r²SCAN run on CaYPd4Ge2 (P-6m2, hexagonal) finished: CIELAB lightness L* = 70, a* coordinate in CIELAB color space = 16, CIE b* = 14, C* (CIELAB color) = 21
r²SCAN+U run on CoMn2Ti3(PO4)6 (P1, triclinic) finished: P–O nearest-neighbor distance = 1.48 angstrom, Ti–O nearest-neighbor distance = 1.86 angstrom, Co–O nearest-neighbor distance = 1.99 angstrom, Mn–O nearest-neighbor distance = 2.16 angstrom
r²SCAN run on Ag2HgOCl2 (Cmc2_1, orthorhombic) finished: Cl 3p electron count per atom (filled states) = 5.6, Cl 3p-band center vs. VBM (occupied states) = -2.93 eV
r²SCAN run on ordered Ti3In0.5Ga0.5 (P-6m2, hexagonal) finished: Ga 4s electron count per atom (filled states) = 1.2, normalized first moment of the occupied Ga 4s projected density of states about EF = -6.67 eV, Ga 4p electron count per atom (filled states) = 2.7, normalized first moment of the occupied Ga 4p projected density of states about EF = -2.36 eV